Simulation summary

According to DFT (LDA), Sc2BiSbSe6 (space group Cm) (remark: doubtful) has a me* of 0.76 m0.